Task: estimate the DD-PBE0 on HSE06 geometries result for a complex of germanium replacing aluminum and magnesium replacing aluminum ($\mathrm{Ge_{Al}}$–$\mathrm{Mg_{Al}}$) in wurtzite aluminum nitride (charge -1, spin 1/2, about C1 symmetry, nucleus: Mg with 4 N at 2.02 to 2.06 Å, part of the defect, 3.24 Å from the atom with the most spin) (remark: this charge is never the stable one; the isotropic part lacks core polarization).
Answer: isotropic hyperfine constant a(²⁵Mg) 0.00 MHz and ²⁵Mg axial hyperfine parameter b (A∥ = a + 2b) -0.06 MHz

Q: What does r2SCAN give for the hexagonal indium phosphide(10$\bar{1}$0) surface (P6$_3$mc, hexagonal) (wurtzite, 18.0 Å thick slab, relaxed (1×1) surface cell, cleaved between planes 2.41 Å apart, each face terminated by In and P, topmost P atom)?
A: The vertical shift from the bulk lattice site (positive towards the vacuum) is 0.24 angstrom, the in-plane shift Δr$_∥$ from the bulk lattice site is 0.15 angstrom, the Bader charge is -0.81 e and the nearest P–In separation is 2.446 angstrom.

Q: What does B2GP-PLYP-D3(BJ)//ωB97X-D3(BJ) give for gaseous Ru(NH2)(hfac)(CO)2 (name: amidodicarbonyl(hexafluoroacetylacetonato)ruthenium) (remark: not checked against measurements)?
A: The vertical ionization potential is 8.89 eV, the adiabatic ionisation potential (AIP) is 8.18 eV, the vertical EA is 1.23 eV, the adiabatic electron affinity (AEA) is 2.08 eV and the vertical detachment energy of the anion is 3.60 eV.

Q: What does r²SCAN+rVV10 with HSE06 band edges give for Bi on As's site in As2Se3 (C2/m) (on the 4i site with 3 Se neighbours at a mean 2.47 Å) (remark: this method missed its lab check)?
A: The single stable charge state of the dopant is 0.00 e.

Q: What does PBEsol on HSE06 geometries give for vanadium replacing silicon in 4H-silicon carbide (P6$_3$mc, hexagonal) (4H polytype, charge 0, spin 1/2, on the quasi-cubic site of Si, about Cs symmetry, nucleus: V with 4 C at 1.95 to 1.99 Å, part of the defect and with the most spin) (remark: transition-metal guests' couplings missed their lab check; a mean over unlike nuclei or directions; not a gapped ground state in this method; the orbital term is left out, and may be large)?
A: The isotropic ⁵¹V hyperfine coupling constant is -55.9 MHz and the ⁵¹V anisotropic hyperfine coupling constant b (A$_∥$ = A$_{iso}$ + 2b) is -44.2 MHz.

Task: estimate the HSE06 result for a Ga atom (bonded to 1 H at 1.72 Å, 2 O at 1.95 to 2.03 Å and 2 Sb at 2.72 Å; 0.9 Å into the GaSb from the interface) in a stack of Al$_2$O$_3$/Ga-terminated GaSb(001) (remark: one small model of the interface).
Answer: ground-state IAO charge of Ga 0.48 e

Task: estimate the PBEsol result for interstitial Pd in Cu2O (Pn-3m) (in the lowest form on its migration path) (remark: a rival form or path lies close; not checked against measurements).
Answer: defect relaxation volume for q = 0 4.4 Å^3

Q: What does HISS give for a complex of zirconium replacing gallium and the gallium vacancy ($\mathrm{Zr_{Ga}}$–$\mathrm{V_{Ga}}$) in β-gallium oxide (C2/m, monoclinic) (Ga sites: CN = 4 to O, d$_{avg}$ = 1.84 Å, and CN = 4 to O, d$_{avg}$ = 1.84 Å, M = 2 μB (q = +2), 1 μB (q = +1)) (remark: the same atoms are lower as another defect; one charge is never the lowest (negative U); the pair isn't bound at some charges; the host also self-traps holes; such values missed their lab check)?
A: The E$_{em}$ for hole capture at q = +1 (vertical, if radiative) is 0.07 eV and the Franck-Condon photoionization energy for hole release from charge +2 is 4.53 eV.

Q: What does rev-vdW-DF2 give for the splitting of surface-bound N$_2$O into surface-bound NO and N on the ruthenium (0001) surface already carrying 1.9 cyclopentadienyl ligands per square nanometer (in-plane cell area 1.59 nm²) (remark: not checked against measurements)?
A: The reaction energy at infinite separation of the adsorbed species is -2.02 eV.

Q: What does BEEF-vdW on rev-vdW-DF2 geometries give for an ordered monolayer of the alcohol C10H5F17O (R-OH → RO* + H*, R = 1H,1H,2H,2H-perfluorodecyl, H* on a surface anion) on bare (1$\bar{1}$02) surface of α-Al$_2$O$_3$ (packing density 2.05 molecules/nm², 1 per supercell) (remark: this kind of calculation missed its lab check; such changes were mostly too negative)?
A: The coating-induced work function change Δφ from the vacuum level shift under flat-band conditions is -0.82 eV.

Task: estimate the r2SCAN result for an Ru atom inserted into amorphous ZrSiO$_4$ (total charge -1, E$_F$ halfway between the band edges, sample mean over cells with the metal at each cell's lowest-energy site) (remark: not checked against measurements; a learned potential made the glass).
Answer: dissolution energy relative to bulk Ru 4.64 eV and solution energy referenced to the isolated Ru atom -1.63 eV

Task: estimate the r²SCAN+rVV10 result for the etch step (*Ge)2(*GeI)GeI + I(g) → (*Ge)2GeI2 + *GeI• (I• breaking the Ge-Ge dimer bond) on (2×1)-reconstructed Ge(100) carrying one I on every dimer atom (surface area of 1.28 nm² per cell) (remark: this method missed its lab check on barriers; a barrierless path may exist; its electronic state is in doubt; semilocal DFT tends to lower or remove radicals' barriers; without the halogen atom's spin-orbit coupling).
Answer: TS energy relative to separated reactants 0.21 eV